Au2 B2 Ca1 Na1 Pt6(0001) surface (No. 191)
functional: r²SCAN
surface energy per unit area: 1.3 J/m^2

La3 O6 Zn1 (No. 36)
functional: r²SCAN
net spin moment: 0.1 Bohr magnetons per atom

Ba2FeS4 (Pnma)
functional: r2SCAN+rVV10
V/N: 25 Å3/atom

C3 O2 Zr4 (No. 166)
functional: r²SCAN
V/N: 13 Å3/atom